Crystal & System & Theory & Mean polar displacement of the anions from their fluorite sites [Å] \\
\hline
polar orthorhombic Hf0.5Zr0.5O2 (space group 29) with cation-site Zn at 3.12% and compensating O vacancies on 1.56% of the O sublattice & (001) epitaxial film, +2% biaxial strain, alloy modeled by one Zr16Hf15ZnO63 SQS & r2SCAN+rVV10 & 0.247 \\
polar orthorhombic (Pca21) ZrO2 with La on 6.25% of the cation sites and compensating vacancies on 1.56% of the O sites & (111) film at +2% biaxial strain, one quasi-random Zr30La2O63 cell & r2SCAN+rVV10 & 0.248 \\